| crystal | symmetry | case | method | remark | result |
|---|---|---|---|---|---|
| cubic Li-Mo-Os-Al compound LiMoOsAl | F$\bar{4}$3m, cubic | -2.4% biaxial strain in the (001) plane | HSE06 hybrid DFT | - | volume 13.3 Å³ per atom |
| monoclinic Ba-Mg-Cu compound BaMgCu$_{2}$ | C2/m, monoclinic | - | DFT (PBEsol) | - | density of states within about 0.4 eV of the Fermi level 0.519 states/eV per atom |
| YScAg2 | P4/mmm | - | r2SCAN meta-GGA | - | resistivity times mean free path, ρλ (in the basal plane) 11.51 10⁻¹⁶ Ω m²; resistivity times mean free path, ρλ (along c) 14.23 10⁻¹⁶ Ω m² |
| monoclinic SiO$_{2}$ | C2, monoclinic | -0.8% biaxial strain in the (010) plane | HSE06 hybrid DFT | - | longest distance from Si to its first shell of neighbours 1.610 Å |
| monoclinic sodium rubidium bismuth selenide (NaRbBi$_{2}$Se$_{4}$) | C2, monoclinic | - | r2SCAN meta-GGA | - | calculated smallest direct gap 1.615 eV |
| monoclinic ScSbSe$_{3}$ | P2$_{1}$/m, monoclinic | - | DFT-LDA | doubtful: it relaxed to a cell whose proportions differ from the given one's by over 8% | formation energy -0.96 eV per atom |
| rhombohedral MgZnSeTe | R3m, rhombohedral | - | HSE06 hybrid DFT | - | calculated smallest direct gap 2.484 eV |
| cubic magnesium gallium selenide (MgGa$_{2}$Se$_{4}$) | Fd$\bar{3}$m, cubic | - | r2SCAN meta-GGA | doubtful | hole mass (harmonic mean over directions) 0.664 m_e |
| orthorhombic Eu-Ag-Al compound Eu$_{2}$Ag$_{2}$Al | Immm, orthorhombic | - | HSE06 hybrid DFT | - | net magnetic moment 2.88 μB per atom |
| tetragonal Ag$_{2}$SbAlTe$_{4}$ | I$\bar{4}$, tetragonal | - | DD-PBE0 | - | calculated smallest direct gap 1.365 eV |
| CsCl-type IrAl | - | +0.75% biaxial strain in the (110) plane | DFT (PBEsol) | without LO-TO splitting | highest zone-center phonon frequency 296 cm⁻¹ |
| tetragonal Au-Pd-In compound AuPd$_{2}$In | P4/mmm, tetragonal | - | DFT (PBEsol) | without LO-TO splitting | highest zone-center phonon frequency 187 cm⁻¹ |
| KAgZn3O4 | Cm | - | r2SCAN+D4 | doubtful | hole mass (harmonic mean over directions) 1.089 m_e |
| delafossite PdCoO$_{2}$ | R$\bar{3}$m, rhombohedral | +1.5% uniaxial strain along [0001] | r2SCAN meta-GGA | - | volume 10.3 Å³ per atom |
| Ag2SnSTe2 | Cmc21 | - | r2SCAN meta-GGA | - | lowest optical phonon at the zone centre (negative if imaginary) 24.30 cm⁻¹; mean lattice thermal conductivity at 300 K 0.713 W/(m K); mean lattice thermal conductivity at 300 K with a single isotope of each element 0.716 W/(m K) |
| rhombohedral Co-Al compound CoAl$_{4}$ | R$\bar{3}$m, rhombohedral | - | PET-OMat-S (machine-learned potential) | - | shear modulus (Hill average) 36.88 GPa; Young's modulus (Hill average) 98.50 GPa; elastic constant C11 147.5 GPa; elastic constant C12 68.74 GPa; elastic constant C13 76.70 GPa; elastic constant C33 159.8 GPa |